Computed values

Formula  Case  Theory  Remark  Thermochemical threshold energy at 0 K [eV]
formation of the NH₂⁺/RuCl₂⁻ ion pair in electron collisions with free RuCl₂(NH₂) molecules  -  B2GP-PLYP-D3(BJ)//ωB97X-D3(BJ)  not checked against measurements  10.72
gas-phase ion-pair formation e⁻ + W(CO)5(NCMe) → W(CO)4(NCMe)⁻ + CO⁺ + e⁻  NCMe: acetonitrile  PBE0-D3(BJ)//ωB97X-D3(BJ)  not checked against measurements  14.54
gas-phase dissociative electron attachment e⁻ + AsEt → As⁻ + C2H5  -  r2SCAN-D4//ωB97X-D3(BJ)  not checked against measurements  1.32
gas-phase ion-pair formation e⁻ + GeH2(NMe2) → GeH(NMe2)⁺ + H⁻ + e⁻  -  CCSD(T)//ωB97X-D3(BJ)  not checked against measurements  9.26
gas-phase dissociative ionization e⁻ + Pd(allyl)(OH) → Pd(OH) + allyl⁺ + 2 e⁻  -  B2GP-PLYP-D3(BJ)//ωB97X-D3(BJ)  not checked against measurements  11.05
gas-phase dissociative electron attachment e⁻ + Si(OtBu)3 → Si(OtBu)2 + OtBu⁻  -  B2GP-PLYP-D3(BJ)//ωB97X-D3(BJ)  not checked against measurements  1.23
the gas-phase dissociative ionization e⁻ + SbOBr3 → SbBr3 + O⁺ + 2 e⁻  -  ωB97M-V//ωB97X-D3(BJ)  not checked against measurements  16.06
the gas-phase dissociative ionization e⁻ + HfCl2(OMe)2 → HfCl(OMe)2⁺ + Cl + 2 e⁻  -  PBE0-D3(BJ)//ωB97X-D3(BJ)  not checked against measurements  11.79